Calculated properties

LiTlS [#156]
functional: MACE-MPA-0 (machine-learned potential)
elastic stiffness coefficient c44: 3.58 GPa
Poisson's ratio (Voigt–Reuss–Hill average): 0.304
longitudinal acoustic velocity (polycrystalline average): 2.154 km s⁻¹
polycrystalline shear wave velocity: 1.142 km s⁻¹
Debye temperature ΘD from the average sound velocity: 130.2 K

ordered Zn0.5Cd0.5CN2 [#166], superlattice with 1/1 periodicity
functional: GGA-PBEsol
elastic stiffness coefficient c44: 10.05 GPa
Poisson's ratio (Voigt–Reuss–Hill average): 0.399
longitudinal acoustic velocity (polycrystalline average): 5.545 km s⁻¹
polycrystalline shear wave velocity: 2.273 km s⁻¹
Debye temperature ΘD from the average sound velocity: 336.6 K